| crystal | symmetry | case | functional | remark | result |
|---|---|---|---|---|---|
| one Ca atom on a free-standing trigonal-prismatic (1H) MoTe<sub>2</sub> monolayer missing one Te atom from its upper face | - | - | rev-vdW-DF2 on r2SCAN+rVV10 geometries | not checked against measurements; assumes that the spin changes freely | activation energy for passing through the sheet from above, starting from the landing site 3.82 eV; through-sheet diffusion barrier from below, starting at the landing site 1.90 eV |
| Al(dmap)I2 adsorbed on Al-terminated Ni2Al3(10-11) | - | dmap: 1-dimethylamino-2-propoxide | detailed balance with unit sticking on rev-vdW-DF2 | this method missed its lab check on binding energies; some starts fell apart, so it may be short-lived | desorption rate constant at 200 °C, log10(k/s⁻¹) -3.2; desorption rate constant at 300 °C, log10(k/s⁻¹) 0.5; desorption rate constant at 400 °C, log10(k/s⁻¹) 3.1 |
| (Ge,Ce)-codoped Hf<sub>0.5</sub>Zr<sub>0.5</sub>O<sub>2</sub> in the non-polar Pbcn phase, with Ge on 3.12% and Ce on 3.12% of cation sites | - | stress-free, Hf<sub>15</sub>Zr<sub>15</sub>GeCeO<sub>64</sub> SQS supercell, one configuration | r2SCAN+rVV10 | not checked against measurements | shortest pseudocubic lattice parameter 4.964 angstrom; intermediate-length cell edge in the pseudocubic setting 5.191 angstrom; longest pseudocubic lattice constant 5.658 angstrom |
| CCHC* → CHC* + C* on C/Rh(111) (C precoverage = 4.0 nm⁻²) | - | supercell area of 1.01 nm² | optB88-vdW//rev-vdW-DF2 | not checked against measurements; the layer rearranges into a higher form than its reference, and a lower one may exist | reaction energy with each species adsorbed separately 0.60 eV |
| ClF<sub>3</sub> on α-cristobalite SiO<sub>2</sub> (101) with 4.9 F per square nanometre | - | undissociated, 0.61 molecules/nm² | r2SCAN+rVV10 | - | Bader charge on the adsorbate (net, positive for electron loss) -0.03 e; shift in the local vacuum level above the surface upon adsorption 0.06 eV |
| substitutional Zn at a site 5.4 Å below the Cu(100) surface | - | - | r2SCAN+rVV10 on rescaled rev-vdW-DF2 geometries | the same calculation in rev-vdW-DF2 missed its lab check on pure metals | Zn-for-Cu substitution energy vs. solid zinc and copper -0.27 eV |
| the reaction SiHCl3* → SiCl3* + H* on Si-terminated tetragonal MoSi2(112) precovered with 16.9 F per nm² | - | 1.24 nm² cell | harmonic transition-state theory on optB88-vdW//rev-vdW-DF2 | the same calculation in rev-vdW-DF2 missed its lab check on clean surfaces' barriers; the surface itself rearranges; the layer rearranges into a higher form than its reference, and a lower one may exist; the layer has a lower arrangement that the search missed; may include a further rebuilding of the surface; further bonds break past the saddle | log₁₀(k_−1/s⁻¹), reverse step, per site with θ = 1 for each reacting adsorbate, T = 300 °C -5.7 |
| 4H-silicon carbide | P6<sub>3</sub>mc, no. 186 | complex formed by scandium incorporated on the silicon sublattice and the fluorine interstitial, 4H, k site of the Si sublattice, charge state +1 with S = 1/2, near-Cs symmetry | PBEsol on HSE06 geometries | - | total spin population on the C atoms 0.82 electrons; total spin population on the F atoms 0.02 electrons; total spin population on the Sc atoms 0.10 electrons; total spin population on the Si atoms 0.07 electrons |
| amorphous In-Ga oxide (In:Ga = 2:1) | - | O atom (bonded to 1 In and 2 Ga at 1.85 to 2.15 Å), defect-free, quenched sample 3 | HSE06 on r2SCAN geometries | such values missed their lab check; a learned potential made the glass | C_Q (e²qQ/h) of ¹⁷O 3.20 MHz |
| atomic S on the Si-terminated MnP-type RhSi(011) surface | - | axes b < a < c, 1.3 S atoms/nm², most stable site | BEEF-vdW on rescaled rev-vdW-DF2 geometries | the same calculation in rev-vdW-DF2 missed its lab check on pure metals | reaction energy for H<sub>2</sub>S(g) → S(ads) + H<sub>2</sub>(g) (negative if exothermic) -0.84 eV |
| elementary step HCHO* ⟶ HCO* + H* on a Ru(0001) surface precovered with trimethylenemethane, C(CH2)3, at 2.9 nm⁻² | - | 1.02 nm² cell, tmm: trimethylenemethane | rev-vdW-DF2 | not checked against measurements; an adsorbed state may be short-lived | reaction energy with each species adsorbed separately -0.26 eV |
| OH-terminated Si(111) (one OH per surface Si atom) | - | gain peak (mostly the O-H stretch of OH bonded to Si) in the infrared difference spectrum (after less before, reacting groups only, field normal to the surface, 20 cm-1 line width) of the step O-H* + HfCl4 → O-HfCl3* + HCl, 1.2 nm² surface cell | r2SCAN+rVV10 | not checked against measurements; an idealized termination; the product may have lower forms | per-cell gain in infrared absorption intensity, given as that of one equally tall line 5.8 km/mol |
| TiSi<sub>2</sub> (titanium disilicide) | Cmcm, no. 63 | rhenium incorporated on the titanium sublattice | r2SCAN | not checked against measurements | heat of solution of rhenium (references: bulk Re and bulk Ti) 2.40 eV |
| the aqueous cleavage of the Si-Si bond of SiH3-SiH3 (a cluster model of silicon) by HF | - | 6 further explicit waters, etchant at 1 mol/L, an alternative to the lowest path found, associative path | DLPNO-CCSD(T)/CBS//B3LYP-D4 plus ωB97M-V/SMD solvation | this method missed its lab check; rough, as a constrained structure stands in for a saddle | overall free-energy barrier ΔG‡ (25 °C, largest climb from the reactants or any earlier minimum) 121.5 kJ mol⁻¹ |
| rock-salt lead selenide | - | nitrogen interstitial | r2SCAN+rVV10 with HSE06 band edges + a hydrogenic model with r2SCAN's band mass | a lower state may be missing; spin-orbit coupling matters here, and is left out; this method missed its lab check | acceptor level (0/1-) above E<sub>v</sub> 0.00 eV; acceptor level (0/1-) below E<sub>c</sub> 0.72 eV |
| SiH<sub>3</sub>Cl* → SiH<sub>3</sub>* + Cl* over Si-terminated NbSi<sub>2</sub>(10-12) in the presence of 7.8 CH<sub>3</sub> per nm² | - | supercell area of 1.53 nm² | RPBE//rev-vdW-DF2 | the barrier may be too high, as the path starts above the reactants' lowest state; the surface itself rearranges; the layer rearranges into a higher form than its reference, and a lower one may exist; may include a further rebuilding of the surface; the barrier may be too low, as DFT didn't follow the whole path | saddle-point energy with respect to the gaseous reactant 1.67 eV; TS energy shift, covered minus clean surface, gas-referenced 1.65 eV |